1. OsAl (Pm$\bar{3}$m), vacancy-mediated migration of Co, occupying the Al lattice site, associated with a missing Al atom: PBEsol on r2SCAN geometries transition-state cobalt magnetic moment 0.89 Bohr magnetons
2. RhAl (rhodium aluminide) (Pm$\bar{3}$m), point defect Co$_\text{Rh}$: optB86b-vdW on r2SCAN geometries local magnetic moment on Co 0 Bohr magnetons
3. Pt (Fm-3m), Co on Pt's site at the coherent twin boundary on (111): r2SCAN meta-GGA (remark: an electronic state is unsure) m_Co at the fault-plane nearest site 2.34 Bohr magnetons, magnetic moment of Co far from the fault 2.30 Bohr magnetons
4. Mo3Al (Pm-3n), Co on Mo's site: RPBE on r2SCAN geometries local magnetic moment on Co 0.51 Bohr magnetons
5. AuAl$_{2}$ (purple plague) (Fm$\bar{3}$m), vacancy-mediated migration of Co, occupying the Al lattice site, associated with a missing Al atom: PBEsol on r2SCAN geometries local magnetic moment on Co in the most stable configuration 0 Bohr magnetons
6. Cu (copper) (Fm$\bar{3}$m), cobalt impurity atom on the (111) facet, Co adatom at an hcp hollow site on the terrace, unreconstructed vicinal (557) surface, A-type steps, terrace width 12.4 Å, one Co per 7.6 Å of step length: DFT (PBEsol) local magnetic moment on Co 2.0 Bohr magnetons